DFT results

HSE06 ΔSCF on r2SCAN+rVV10 geometries run on Al2O3(0001) (α phase, clean surface), surface Al atom (bonded to 3 O, and to S of the adsorbate; 0.3 Å above the adsorbate-free surface's top heavy atom) beside intact adsorbed MeSH, adsorption density 0.73 nm⁻² (remark: its lab check passed, but had no case like this) finished: ΔE_B(Al 2p3/2) relative to the substrate line = -0.21 eV
PBEsol ΔSCF on r2SCAN+rVV10 geometries run on bare NiAl(110), surface Al atom (bonded to 6 Ni and 4 Al, and to Cl of the adsorbate; level with the adsorbate-free surface's top heavy atom) beside reacted Si2Cl6 (split into Cl5Si2 (on Ni) and Cl (on Al and Ni)), coverage 1.08 per nm² (remark: its lab check passed, but had no case like this; other products may be lower) finished: ΔE_B(Al 2p3/2) relative to the substrate line = 0.50 eV
HSE06 ΔSCF on r2SCAN+rVV10 geometries run on hydroxylated α-cristobalite SiO2(101) (single silanols, 4.9 OH/nm²), Al atom (in C2H8AlHfO3; bonded to 2 O and 2 C) of the adsorbed product of the step Hf-O-H* + AlMe3 → Hf-O-AlMe2* + CH4 (earlier: HfCl4 binds at O-H and loses Cl as HCl, then H2O replaces the grafted group's Cl with OH, releasing HCl (three times)), adsorption density 0.61 nm⁻² (remark: not checked against measurements; the product may have lower forms) finished: E_B(Al 2p3/2) − E_B(Al 2p3/2, Al bonded to 3 C in gaseous AlMe3) = -0.53 eV
r2SCAN ΔSCF on r2SCAN+rVV10 geometries run on bare β-Si3N4 (0001) surface, Al atom (bonded to 3 N of the surface) of reacted AlMe2Cl (split into Al (on N), 2 × CH3 (on Si) and Cl (on Si)), adsorption density 0.67 nm⁻² (remark: not checked against measurements; the surface is metastable, as it has a lower form; other products may be lower) finished: Al 2p3/2 binding energy shift relative to Al bonded to 2 C and Cl in gas-phase AlMe2Cl = -0.04 eV, initial-state part of the Al 2p3/2 shift (relative to Al bonded to 2 C and Cl in gaseous AlMe2Cl) = 1.68 eV, final-state (screening) part of the Al 2p3/2 shift (relative to Al bonded to 2 C and Cl in gaseous AlMe2Cl) = -1.72 eV
r2SCAN ΔSCF on r2SCAN+rVV10 geometries run on bare RuAl(110), surface Al atom (bonded to 6 Ru and 2 Al, and to O of the adsorbate; level with the adsorbate-free surface's top heavy atom) beside reacted SOCl2 (split into OS (on Al and Ru) and 2 × Cl (on Al and Ru)), coverage 1.00 per nm² (remark: its lab check passed, but had no case like this; other products may be lower) finished: ΔE_B(Al 2p3/2) relative to the substrate line = 0.66 eV, Al 2p3/2 XPS shift due to initial-state effects, measured from the substrate's own peak = 0.66 eV, core-hole screening contribution to the Al 2p3/2 BE shift relative to the substrate signal = 0.00 eV
HSE06 ΔSCF on r2SCAN+rVV10 geometries run on hydroxylated MgO(111), with 13.1 bridging OH per nm², Al atom (bonded to 3 C, and to O of the surface) of intact adsorbed AlMe3, coverage 1.09 per nm² (remark: not checked against measurements) finished: E_B(Al 2p3/2) − E_B(Al 2p3/2, Al bonded to 3 C in gaseous AlMe3) = -3.87 eV
PBEsol ΔSCF on r2SCAN+rVV10 geometries run on clean (10-10) surface of AlN, surface Al atom (bonded to 3 N, and to C of the adsorbate; 0.1 Å above the adsorbate-free surface's top heavy atom; one of 2 alike) beside reacted GaMe3 (split into CH3Ga (on Al and N) and 2 × CH3 (on Al)), adsorption density 1.08 nm⁻² (remark: its lab check passed, but had no case like this; other products may be lower) finished: ΔE_B(Al 2p3/2) relative to the substrate line = -0.04 eV
HSE06 ΔSCF on r2SCAN+rVV10 geometries run on a-HfO2 (6.7 OH/nm²), Al atom (bonded to 2 C and Cl, and to O of the surface) of intact adsorbed AlMe2Cl, adsorption density 0.84 nm⁻² (remark: not checked against measurements; one small patch, and a learned potential made the glass) finished: Al 2p3/2 binding energy shift relative to Al bonded to 2 C and Cl in gas-phase AlMe2Cl = -3.00 eV
PBEsol ΔSCF on r2SCAN+rVV10 geometries run on (OH + H)/Si(100)-(2×1) (one pair per dimer, all OH on one side of the row), Al atom (bonded to O and 2 C, and to O of the surface) of intact adsorbed AlMe2(OiPr), adsorption density 0.85 nm⁻² (remark: not checked against measurements) finished: Al 2p3/2 XPS chemical shift with respect to Al bound to O and 2 C in gas-phase dimethylaluminium isopropoxide = -2.10 eV
r2SCAN ΔSCF on r2SCAN+rVV10 geometries run on amorphous InGaZnO4 with 6.9 OH per nm², Al atom (bonded to 3 C, and to O of the surface) of intact adsorbed AlEt3, coverage 0.86 per nm² (remark: not checked against measurements; one small patch, and a learned potential made the glass; the surface is metastable, as it has a lower form; at best metastable, as a reacted form is lower) finished: Al 2p3/2 core-electron binding energy shift (ΔCEBE) from Al attached to 3 C in gaseous Al(C2H5)3 = -2.15 eV, initial-state part of the Al 2p3/2 shift (relative to Al bonded to 3 C in gaseous AlEt3) = -1.12 eV, final-state (screening) part of the Al 2p3/2 shift (relative to Al bonded to 3 C in gaseous AlEt3) = -1.03 eV